Task: estimate the B3LYP-D4/C-PCM result for the first intermediate in the aqueous cleavage of the Si-O bond of SiH2(OSiH3)-OSiH3 (a cluster model of hydrogen silsesquioxane) by H3PO4 (3 further explicit waters, etchant at 1 mol/L, associative path; at this point: adduct).
Answer: d(Si–O) for the bond to the leaving group 1.758 angstrom

Task: estimate the r²SCAN+rVV10 result for Ta(NtBu)(NEt2)3 adsorbed on β-Si3N4(0001) with 6.0 OH and 6.0 NH per nm² (molecularly adsorbed at 0.67 per nm²) (remark: not checked against measurements; the surface is metastable, as it has a lower form; at best metastable, as a reacted form is lower in r2SCAN+rVV10).
Answer: E_ads (negative for stable adsorption) -1.22 eV

Task: estimate the ωB97X-D3(BJ) result for the pre-reactive complex of the abstraction WOF4 + CH3 → WOF3 + CH3F in the gas phase (total electron spin 1/2).
Answer: entropy relative to the separated reactants at 298 K and 1 bar -106.0 J/(mol K), tungsten–carbon interatomic distance for the additional bond joining the reactants 2.82 angstrom, bond order (Mayer) of the additional W···C bonding interaction between the reactants 0.28, Hirshfeld group charge Q of the atoms originating from the first reactant -0.13 e and net spin population (α − β) on the first reactant moiety 0.15

Task: estimate the scalar-relativistic r²SCAN result for the B + Y system (two neutral atoms in free space) (ΔE = E_pair − ΣE_atom, lowest electronic state identified) (remark: not checked against measurements).
Answer: energy relative to the separated atoms at R = 0.4 Å 838.4 eV, energy relative to the separated atoms at R = 0.45 Å 607.8 eV, energy relative to the separated atoms at R = 0.5 Å 451.2 eV, energy relative to the separated atoms at R = 0.6 Å 264.6 eV, energy relative to the separated atoms at R = 0.7 Å 162.9 eV and energy relative to the separated atoms at R = 0.8 Å 101.0 eV

Task: estimate the optB88-vdW//rev-vdW-DF2 result for ScCp2Cl adsorbed on Sc/Si-terminated ScSi(010) (axes c < a < b) (remark: the same calculation in rev-vdW-DF2 missed its lab check on binding energies).
Answer: harmonic Gibbs free energy of adsorption at 10 Pa and 200 °C -1.17 eV, harmonic Gibbs free energy of adsorption at 10 Pa and 300 °C -0.88 eV and harmonic Gibbs free energy of adsorption at 10 Pa and 400 °C -0.59 eV

Q: What does PBEsol give for Ti_6 on clean α-Al2O3(0001) (lowest-energy structure found, unreacted with the surface) (remark: the same calculation in r2SCAN+rVV10 missed its lab check)?
A: The island binding energy per atom with respect to well-separated adatoms (> 0 if bound) is 1.14 eV, the energy required to detach a single atom from the cluster onto the bare surface as an isolated adatom is 1.96 eV, the energy per atom relative to the bulk metal is 1.07 eV, the E_b/n relative to isolated gas-phase atoms (positive = bound) is 4.76 eV, the fragmentation energy, N → 4 + 2 atoms, both fragments adsorbed is 1.58 eV and the fragmentation energy, N → 3 + 3 atoms, both fragments adsorbed is 1.81 eV.

Task: estimate the scalar-relativistic r²SCAN result for the H + Cs system (two neutral atoms in free space) (lowest state found, a positive value means Cs is the positive end of the dipole).
Answer: μ at 1.2 Å separation -0.88 D, μ at 1.3 Å separation 0.02 D, μ at 1.4 Å separation 0.90 D, μ at 1.5 Å separation 1.75 D, μ at 1.6 Å separation 2.56 D and μ at 1.8 Å separation 4.05 D

Task: estimate the r²SCAN + Boltzmann transport with a constant mean free path result for SrPd2Ge2 [I4/mmm] (r2SCAN structure) (remark: this method missed its lab check; the bands' parts of the mean Hall coefficient nearly cancel, so unequal scattering could change even its sign).
Answer: ordinary low-field Hall coefficient R_H for B ∥ a at 295 K (negative for electrons) 0.196 ×10⁻¹⁰ m³/C, low-field ordinary Hall coefficient R_H at 295 K for B ∥ c 0.770 ×10⁻¹⁰ m³/C and 295 K ordinary Hall coeff. (low field, avg. over directions, − for electrons, + for holes) 0.387 ×10⁻¹⁰ m³/C